With vdW-DF-cx, we obtain for tetragonal GaRh₄Ir₂Mo in P4/mmm, tetragonal (remark: doubtful: it includes the strain energy of another functional's geometry) a ΔE_mix vs. P4/mmm MoRh₆Ga and P4/mmm MoIr₆Ga of 0.081 meV atom⁻¹.